Computed values

Q: What does r2SCAN+rVV10 give for a random mixed crystal of Hf0.35Zr0.65Se3 (space group P2_1/m)?
A: The formation energy per atom is -1.22 eV/atom.

Task: estimate the r2SCAN result for AlC3Nb4 (space group P6_3/mmc).
Answer: formation energy per atom -0.65 eV/atom

Task: estimate the r2SCAN result for Nb4GaC2P (space group P-6m2).
Answer: formation energy per atom -0.75 eV/atom

Q: What does r2SCAN give for a random mixed crystal of Hf0.25Sc0.75Ge2 (space group Cmcm)?
A: The formation energy per atom is -0.56 eV/atom.